Calculated properties

1. reaction of the HF2⁻ anion with Sc(OH)F(H2O)–NHSc(OH)2(H2O) (model compound for ScN) that cleaves the Sc–N linkage in water, plus 3 explicit H2O, etchant conc. 1 M, route beginning with attachment of the incoming group to the metal: ωB97M-V/SMD//B3LYP-D4 (remark: this method missed its lab check; includes the metal's uptake of water; the metal may hold too few waters; forms with a further bridge, which can be much lower, were left out) electronic energy of the product complex relative to the isolated reactants -289.6 kJ/mol
2. HfSiO4 in non-crystalline form, reaction Hf-O + H2S → Hf-SH + H-O of one molecule with one Hf-O bond, at one 2 Å bond selected for a low transition-state energy, attacked Hf coordinated by 6 O, leaving O by 1 Si and 1 Hf, Hf–O–Si angle 164°: rev-vdW-DF2 on r²SCAN+rVV10 geometries (remark: not checked against measurements; a learned potential made the glass; other bonds change too; the search is unsure in glasses with a metal) ΔE(free molecule + empty glass → pre-reaction complex) -0.85 eV
3. Ga-Zn-O in the amorphous phase (Ga:Zn at. ratio 2:1), Ga atom (bonded to 4 O; 2.48 Å from the defect) at interstitial H (charge -1; as a hydroxyl; nearest metals Zn at 2.3 Å, Ga at 2.4 Å, Ga at 2.5 Å, Ga at 2.7 Å and Ga at 2.8 Å): r2SCAN (remark: not checked against measurements; a learned potential made the glass; metals trap two of the electrons; includes a lasting rearrangement of the glass; without the cell's charged background, about 0.2 eV higher per unit of positive charge; with the core hole its sign may differ) Ga 1s BE shift (initial state only) vs. mean Ga BE of the defect-free film 0.00 eV, initial-state gallium 1s core-electron binding energy minus that of the same atom without the defect -0.13 eV
4. a single Na adatom on bare θ-TaN(0001), ending in Ta: RPBE (remark: the same calculation in r2SCAN+rVV10 missed its lab check on metal adatoms) adsorption energy relative to the free atom (negative = bound) -2.144 eV
5. P on Si's site near the interface of HfO2 on Si(001), 0.4 Å into the Si from interface 1, the upper (001) face of Si against HfO2: TASK (remark: one site in one model; one charge is only metastable; the same calculation in HSE06 missed its lab check) energy of the 0/-1 charge transition level above the valence-band maximum of silicon -0.19 eV
6. the aqueous equilibrium [Sn(C2H8NO)(OH)(H2O)3]²⁺ + C2H7NO ⇌ [Sn(C2H8NO)2(OH)2]²⁺ + 2 H2O, ligand, in any protonation state: ethanolamine: DLPNO-CCSD(T)/CBS//B3LYP-D4 plus ωB97M-V/SMD solvation with no outer waters (remark: the same calculation in ωB97M-V/SMD missed its lab check; the method's mean absolute error on like measurements is 9.5 log units) log10 of the association constant at 25 °C 7.8
7. Ir(111)-(2×2)-O (θ = 1/4, fcc sites), Br atom (bonded to Si, and to Ir of the surface; one of 3 alike) of intact adsorbed SiBr4, adsorbate coverage of 0.98 per nm²: RPBE ΔSCF on r²SCAN+rVV10 geometries (remark: not checked against measurements; at best metastable, as a reacted form is lower) Br 3d5/2 binding energy shift relative to Br bonded to Si in gas-phase SiBr4 (work function of the adsorbate-free surface added) -2.22 eV
8. thermal Mo ALD on Mo(111) (MoO2(acac)2/purge/O3/purge), doses: 10 Pa for 2 s then 100 Pa for 10 s, with 5 s purges, acac: acetylacetonate: a mean-field microkinetic model on RPBE//rev-vdW-DF2 (worse than guessing on published processes) (remark: this model missed its lab check; the precursor already loosens a ligand as it lands; the model has no sink for the precursor's carbon, so any that stays limits growth; saturation is unsure, as dense layers rebuild the surface; etching, with solid Mo4O11 favoured; that may be false, as this functional puts deposition too far uphill; etching may be this functional's error) net per-cycle Mo growth at 400 °C -4.0 atoms/nm²
9. amorphous 2:1:2 indium-gallium-zinc oxide, Zn atom (neighbours O at 2.03, 2.04, 2.21 and 2.40 Å; H at 1.58 Å; nearest metal Zn at 2.68 Å; 1.58 Å from the defect) at two interstitial H from a split H2 (charge 0; as one H on metal and a hydroxyl; the metals nearest to either H are Zn at 1.6 Å, In at 2.7 Å, In at 2.8 Å, Zn at 2.8 Å and In at 3.1 Å): r²SCAN ΔSCF (remark: not checked against measurements; a learned potential made the glass) ΔEB(Zn 2p) with respect to the pristine-film Zn average 0.19 eV
10. initially bare Ru(10-10), after adsorbing 6.5 S per nm², reaction 1/2 S2(g) → S(surface), 0.92 nm² cell: r²SCAN+rVV10 (remark: this method missed its lab check; r2SCAN+rVV10's magnetism here may be an artefact) ΔEr averaged over coverage from 0 to this value -3.53 eV, coverage-averaged reaction energy, 4.4 nm⁻² → this coverage -3.15 eV
11. ZrSiO4 in non-crystalline form, one N2 molecule, at one supercell's bottleneck, with a closest N–O contact of 2.21 Å and its centre 1.91 Å from the nearest atom of the empty host: PBE0-D3(BJ) on r²SCAN+rVV10 geometries (remark: not checked against measurements; a learned potential made the glass; bonds of the glass change; what the saddle joins is unconfirmed; the barrier is only a lower bound for its path) permeation barrier (highest point on the lowest-barrier path through the glass, relative to the free gas) 2.36 eV, diffusion activation energy ED (maximum along the most favourable pathway through the glass, measured from the most stable site) 2.16 eV
12. gaseous ScCl2(NEt2), name: dichloro(diethylamido)scandium: binary-encounter-Bethe (BEB) theory on Hartree-Fock orbitals with an ωB97M-V threshold (remark: not checked against measurements) maximum total EI cross section 21.7 Å², electron energy at the peak of the ionisation cross section 74 eV